DFT results

evGW0 from r²SCAN run on CaSr2O3 (P-3m1, #164) finished: Eg^dir (evGW₀) = 6.30 eV
evGW0 from r²SCAN run on orthorhombic CaZrO3 (Pnma) finished: Eg^dir (evGW₀) = 6.58 eV
evGW0 from r²SCAN run on ordered Sr0.5Ca0.5HfO3 (P4_2mc, #105) finished: Eg^dir (evGW₀) = 6.91 eV
evGW0 from r²SCAN run on ordered MgTe0.2Se0.6S0.2 (R3m, #160) finished: Eg^dir (evGW₀) = 3.08 eV
evGW0 from r²SCAN run on PtK2C2 (P-3m1, #164) finished: Eg^dir (evGW₀) = 2.18 eV
evGW0 from r²SCAN run on Sr4SnN4 (P-1) finished: Eg^dir (evGW₀) = 1.93 eV
evGW0 from r²SCAN run on Ba6Ga10Al2O23(O2) (C2) finished: Eg^dir (evGW₀) = 6.31 eV
evGW0 from r²SCAN run on Al3MgPTe4 (P1, #1) finished: Eg^dir (evGW₀) = 3.37 eV